Simulation summary

We ran r2SCAN+rVV10+SOC on SrLi6Zn4 (space group P-6m2) (on the lattice of SrMg6Zn4) and found that its computed electronic band gap is 0.00 eV.